Simulation summary

1. HfCl4 adsorbed on bare α-quartz SiO2(0001), closed by siloxane bridges, coverage 0.70 per nm², intact: rev-vdW-DF2//r²SCAN+rVV10 (remark: not checked against measurements) adsorption energy, negative when adsorption is favourable -0.34 eV
2. As(NMe2)3 adsorbed on hydroxylated α-Al2O3(0001), with 15.3 bridging OH per nm², non-dissociative adsorption, θ = 0.73 nm⁻²: r²SCAN+rVV10 (remark: not checked against measurements) adsorption energy, negative when adsorption is favourable -0.85 eV